Calculated properties

crystal; space group; functional; result; measured
CaAlTaO5; P21/c, No. 14; r2SCAN shifted to the HSE06 gap; "refractive index at long wavelengths 1.87; electronic permittivity 3.51; refractive index at 589 nm 1.91; birefringence at long wavelengths 0.013; birefringence at 589 nm 0.019; Abbe number 39"; -
CdTiSiO5; C2/c, No. 15; r2SCAN shifted to the HSE06 gap; "refractive index at long wavelengths 2.02; electronic permittivity 4.08; refractive index at 589 nm 2.08; birefringence at long wavelengths 0.120; birefringence at 589 nm 0.141; Abbe number 24"; -
AcSeS; P21/c, No. 14; r2SCAN+rVV10 shifted to the HSE06 gap; "refractive index at long wavelengths 2.96; electronic permittivity 8.75; refractive index at 589 nm 4.50; birefringence at long wavelengths 0.755; birefringence at 589 nm 3.091; onset of direct absorption at 1 per μm 2.10 eV"; -
AgTiF6; C2/m, No. 12; r2SCAN+rVV10 shifted to the HSE06 gap; "refractive index at long wavelengths 1.71; electronic permittivity 2.91; refractive index at 589 nm 1.77; birefringence at long wavelengths 0.144; birefringence at 589 nm 0.191; Abbe number 13"; -
Ag2ScInS4; I-4, No. 82; r2SCAN shifted to the HSE06 gap; "refractive index at long wavelengths 2.39; electronic permittivity 5.73; refractive index at 589 nm 2.57; birefringence at long wavelengths 0.009; birefringence at 589 nm 0.004; onset of direct absorption at 1 per μm 2.74 eV"; -
C10H17Cl3CuN4O; P-1; r2SCAN+rVV10 shifted to the HSE06 gap; "refractive index at long wavelengths 1.67; electronic permittivity 2.78; refractive index at 589 nm 1.70; birefringence at long wavelengths 0.059; birefringence at 589 nm 0.065; Abbe number 21"; -
C12H12FN5O3; P-1; r2SCAN+rVV10 shifted to the HSE06 gap; "refractive index at long wavelengths 1.78; electronic permittivity 3.18; refractive index at 589 nm 1.83; birefringence at long wavelengths 0.481; birefringence at 589 nm 0.544; Abbe number 21"; -
KFe(SO4)2; C2/m; r2SCAN+U shifted to the HSE06 gap; "refractive index at long wavelengths 1.68; electronic permittivity 2.81; refractive index at 589 nm 1.72; birefringence at long wavelengths 0.011; birefringence at 589 nm 0.020; Abbe number 20"; refractive index = 1.593 (yavapaiite, at 589 nm, least principal value)
Na3BiO(OH)4·2H2O; P-1; r2SCAN+rVV10 shifted to the HSE06 gap; "refractive index at long wavelengths 1.69; electronic permittivity 2.84; refractive index at 589 nm 1.71; birefringence at long wavelengths 0.053; birefringence at 589 nm 0.061; Abbe number 35"; -
NaCuScCl6; C2, No. 5; r2SCAN shifted to the HSE06 gap; "refractive index at long wavelengths 1.77; electronic permittivity 3.15; refractive index at 589 nm 1.82; birefringence at long wavelengths 0.131; birefringence at 589 nm 0.160; Abbe number 22"; -
NH4VO2(HPO4); Pca21, No. 29; r2SCAN+rVV10 shifted to the HSE06 gap; "refractive index at long wavelengths 1.81; electronic permittivity 3.26; refractive index at 589 nm 1.85; birefringence at long wavelengths 0.165; birefringence at 589 nm 0.199; Abbe number 22"; -
BiFePaO5; C2/c; r2SCAN+U shifted to the HSE06 gap; "refractive index at long wavelengths 2.34; electronic permittivity 5.47; refractive index at 589 nm 2.48; birefringence at long wavelengths 0.229; birefringence at 589 nm 0.289; onset of direct absorption at 1 per μm 2.53 eV"; -
ZnMn2GaO6; P1, No. 1; r2SCAN+U shifted to the HSE06 gap; "refractive index at long wavelengths 2.50; electronic permittivity 6.25; refractive index at 589 nm 2.78; birefringence at long wavelengths 0.056; birefringence at 589 nm 0.463; onset of direct absorption at 1 per μm 1.65 eV"; -
ZnGaON; Pca21, No. 29; r2SCAN shifted to the HSE06 gap; "refractive index at long wavelengths 2.09; electronic permittivity 4.38; refractive index at 589 nm 2.18; birefringence at long wavelengths 0.030; birefringence at 589 nm 0.046; onset of direct absorption at 1 per μm 2.70 eV"; -
C16H10O4; P21/c, No. 14; r2SCAN+rVV10 shifted to the HSE06 gap; "refractive index at long wavelengths 2.02; electronic permittivity 4.09; refractive index at 589 nm 2.36; birefringence at long wavelengths 0.339; birefringence at 589 nm 0.695; onset of direct absorption at 1 per μm 2.56 eV"; -
CsInO2; I-42d, No. 122; r2SCAN shifted to the HSE06 gap; "refractive index at long wavelengths 1.84; electronic permittivity 3.38; refractive index at 589 nm 1.89; birefringence at long wavelengths 0.043; birefringence at 589 nm 0.042; Abbe number 20"; -
Cs2HgCl2F2; I4/mmm, No. 139; r2SCAN+rVV10 shifted to the HSE06 gap; "refractive index at long wavelengths 1.70; electronic permittivity 2.90; refractive index at 589 nm 1.73; birefringence at long wavelengths 0.105; birefringence at 589 nm 0.115; Abbe number 36"; -
Rb2BiMoO4(PO4); Ibca; r2SCAN shifted to the HSE06 gap with spin–orbit coupling; "refractive index at long wavelengths 1.84; electronic permittivity 3.37; refractive index at 589 nm 1.88; birefringence at long wavelengths 0.030; birefringence at 589 nm 0.031; Abbe number 27"; -
Ga4GeSb2Se; I-42m; r2SCAN+rVV10 shifted to the HSE06 gap; "refractive index at long wavelengths 3.62; electronic permittivity 13.1; refractive index at 589 nm 4.43; birefringence at long wavelengths 0.055; birefringence at 589 nm 0.354; onset of direct absorption at 1 per μm 0.80 eV"; -
AgHg2GaS4; I-42m, No. 121; r2SCAN shifted to the HSE06 gap; "refractive index at long wavelengths 2.65; electronic permittivity 7.04; refractive index at 589 nm 2.79; birefringence at long wavelengths 0.000; birefringence at 589 nm 0.065; onset of direct absorption at 1 per μm 1.27 eV"; -
LiBa2AgO4; P4/mmm, No. 123; r2SCAN shifted to the HSE06 gap; "refractive index at long wavelengths 2.15; electronic permittivity 4.62; refractive index at 589 nm 2.30; birefringence at long wavelengths 0.360; birefringence at 589 nm 0.509; onset of direct absorption at 1 per μm 2.80 eV"; -
Li3MnTi2S6; C2/m, No. 12; r2SCAN shifted to the HSE06 gap; "refractive index at long wavelengths 2.96; electronic permittivity 8.79; refractive index at 589 nm 2.72; birefringence at long wavelengths 0.630; birefringence at 589 nm 1.645; onset of direct absorption at 1 per μm 1.37 eV"; -
ordered ZnSe0.8S0.2; P3m1, No. 156; r2SCAN shifted to the HSE06 gap; "refractive index at long wavelengths 2.42; electronic permittivity 5.84; refractive index at 589 nm 2.56; birefringence at long wavelengths 0.020; birefringence at 589 nm 0.020; onset of direct absorption at 1 per μm 2.57 eV"; -
C12H12N4O4Zn; P-1, No. 2; r2SCAN+rVV10 shifted to the HSE06 gap; "refractive index at long wavelengths 1.71; electronic permittivity 2.92; refractive index at 589 nm 1.74; birefringence at long wavelengths 0.159; birefringence at 589 nm 0.172; Abbe number 31"; -
TlScGa2Br6; R3; r2SCAN+rVV10 shifted to the HSE06 gap; "refractive index at long wavelengths 2.13; electronic permittivity 4.52; refractive index at 589 nm 2.25; birefringence at long wavelengths 0.053; birefringence at 589 nm 0.077; Abbe number 11"; -
Tl6CdI2Br6; Fm-3m, No. 225; r2SCAN+rVV10 shifted to the HSE06 gap; "refractive index at long wavelengths 2.14; electronic permittivity 4.58; refractive index at 589 nm 2.26; Abbe number 12; onset of direct absorption at 1 per μm 3.21 eV; theoretical onset above band gap 0.14 eV"; -
Na4AgAuAs2; C2/m, No. 12; r2SCAN shifted to the HSE06 gap; "refractive index at long wavelengths 3.27; electronic permittivity 10.7; refractive index at 589 nm 3.13; birefringence at long wavelengths 1.131; birefringence at 589 nm 1.975; onset of direct absorption at 1 per μm 1.31 eV"; -
SrSmCuS3; Pnma; r2SCAN shifted to the HSE06 gap; "refractive index at long wavelengths 2.43; electronic permittivity 5.88; refractive index at 589 nm 2.58; birefringence at long wavelengths 0.087; birefringence at 589 nm 0.093; onset of direct absorption at 1 per μm 2.72 eV"; -
CuNO3; R-3c; r2SCAN shifted to the HSE06 gap; "refractive index at long wavelengths 2.68; electronic permittivity 7.17; refractive index at 589 nm 3.81; birefringence at long wavelengths 0.864; birefringence at 589 nm 1.531; onset of direct absorption at 1 per μm 1.66 eV"; -
Ca3CeNp2N6; C2/m, No. 12; r2SCAN shifted to the HSE06 gap; "refractive index at long wavelengths 2.95; electronic permittivity 8.69; refractive index at 589 nm 2.66; birefringence at long wavelengths 0.458; birefringence at 589 nm 0.256; onset of direct absorption at 1 per μm 1.36 eV"; -
La2CuScS5; Cmc21, No. 36; r2SCAN shifted to the HSE06 gap; "refractive index at long wavelengths 2.87; electronic permittivity 8.21; refractive index at 589 nm 2.89; birefringence at long wavelengths 0.053; birefringence at 589 nm 0.271; onset of direct absorption at 1 per μm 1.30 eV"; -
K4Mg2SnGe; Amm2, No. 38; r2SCAN shifted to the HSE06 gap; "refractive index at long wavelengths 3.40; electronic permittivity 11.5; refractive index at 589 nm 3.46; birefringence at long wavelengths 0.658; birefringence at 589 nm 1.517; onset of direct absorption at 1 per μm 0.79 eV"; -